thermal ALD Ir on Ir(111), pulse sequence IrCl3 → 1,3-cyclohexadiene, doses: 10 Pa for 2 s then 100 Pa for 10 s, with 5 s purges, chd: 1,3-cyclohexadiene
functional: a mean-field microkinetic model on optB88-vdW//rev-vdW-DF2 (worse than guessing on published processes)
remark: this model missed its lab check; unlimited, CVD-like growth from an endless supply of gas, with solid C favoured
net Ir deposition per ALD cycle at 300 °C: 2.9 atoms/nm²
net Ir deposition per ALD cycle at 400 °C: 260 atoms/nm²